Calculated properties

We ran r2SCAN+rVV10 with HSE06 band edges on an interstitial hydrogen atom in SrPTe₃ (#14) and found that its (-/+) charge transition level above the VBM is 0.97 eV and its (-/+) charge transition level below the CBM is 0.88 eV.